Computed values

Within B2GP-PLYP-D3(BJ)//ωB97X-D3(BJ), the gas-phase dipolar dissociation e⁻ + GeH$_{2}$(GeH$_{3}$) → GeH$_{2}$⁻ + GeH$_{3}$⁺ + e⁻ (remark: not checked against measurements) is found to have a thermochemical threshold energy at 0 K of 8.88 eV.

the gas-phase DEA pathway of AuCl(NH$_{3}$) with AuCl⁻ as the ionic fragment and NH$_{3}$ as the neutral fragment was studied in r²SCAN-D4//ωB97X-D3(BJ) (remark: not checked against measurements), where its thermochemical threshold energy at 0 K equals -0.19 eV.

Within B2GP-PLYP-D3(BJ)//ωB97X-D3(BJ), the gas-phase ion-pair formation e⁻ + HfCp(OH)2 → Hf(OH)2⁺ + Cp⁻ + e⁻ (remark: not checked against measurements) is found to have a thermochemical threshold energy at 0 K of 9.04 eV.

the reaction CHF$_{2}$Br(g) + e⁻ → CHFBr(g) + F⁻(g) was studied in r²SCAN-D4//ωB97X-D3(BJ) (remark: not checked against measurements), where its thermochemical threshold energy at 0 K equals 1.61 eV.

the gas-phase dissociative ionization e⁻ + TaO(NH2) → TaO + NH2⁺ + 2 e⁻ was studied in B2GP-PLYP-D3(BJ)//ωB97X-D3(BJ) (remark: not checked against measurements), where its thermochemical threshold energy at 0 K equals 15.07 eV.

the gas-phase dissociative electron attachment e⁻ + CH2(SiMe3)2 → (CH3)3SiCH2Si(CH2)(CH3)2 + H⁻ (parent molecule: bis(trimethylsilyl)methane) was studied in ωB97M-V//ωB97X-D3(BJ) (remark: not checked against measurements), where its thermochemical threshold energy at 0 K equals 3.54 eV.

Within CCSD(T)//ωB97X-D3(BJ), the CHFBr + F⁺ + 2e⁻ channel in the electron ionization of gas-phase CHF$_{2}$Br is found to have a thermochemical threshold energy at 0 K of 22.34 eV.

the O⁻ + TaOI⁺ ion-pair channel of gas-phase TaO$_{2}$I under electron impact was studied in ωB97M-V//ωB97X-D3(BJ) (remark: not checked against measurements), where its thermochemical threshold energy at 0 K equals 13.21 eV.

the reaction PF$_{2}$Cl(g) + e⁻ → PFCl(g) + F⁻(g) was studied in PBE0-D3(BJ)//ωB97X-D3(BJ) (remark: not checked against measurements), where its thermochemical threshold energy at 0 K equals 1.90 eV.

Within PBE0-D3(BJ)//ωB97X-D3(BJ), the gas-phase ion-pair formation e⁻ + Mg(EtCp) → Mg⁺ + EtCp⁻ + e⁻ (remark: not checked against measurements) is found to have a thermochemical threshold energy at 0 K of 7.83 eV.

Within B2GP-PLYP-D3(BJ)//ωB97X-D3(BJ), dissociative electron attachment to gas-phase TiCl$_{2}$(NH$_{2}$)$_{2}$ forming NH$_{2}$⁻ and TiCl$_{2}$(NH$_{2}$) (remark: not checked against measurements) is found to have a thermochemical threshold energy at 0 K of 2.89 eV.

Within B2GP-PLYP-D3(BJ)//ωB97X-D3(BJ), the gas-phase DI channel e⁻ + GeHBr → 2e⁻ + GeBr⁺ + H (remark: not checked against measurements) is found to have a thermochemical threshold energy at 0 K of 9.94 eV.

Within PBE0-D3(BJ)//ωB97X-D3(BJ), ion-pair dissociation of gaseous W(PH$_{3}$) into W⁻ and PH$_{3}$⁺ by electron impact (remark: not checked against measurements; includes a large, rough spin-orbit shift; a ground state's spin is unsure; the neutral has a lower form) is found to have a thermochemical threshold energy at 0 K of 9.64 eV.

the H⁻ + BI⁺ ion-pair channel of gas-phase BHI under electron impact was studied in CCSD(T)//ωB97X-D3(BJ) (remark: not checked against measurements), where its thermochemical threshold energy at 0 K equals 11.34 eV.

Within PBE0-D3(BJ)//ωB97X-D3(BJ), the reaction MgClI(g) + e⁻ → MgI(g) + Cl⁻(g) (remark: not checked against measurements) is found to have a thermochemical threshold energy at 0 K of 1.05 eV.

Within r²SCAN-D4//ωB97X-D3(BJ), the gas-phase ion-pair formation e⁻ + GaMeCl → GaMe⁺ + Cl⁻ + e⁻ (remark: not checked against measurements) is found to have a thermochemical threshold energy at 0 K of 7.32 eV.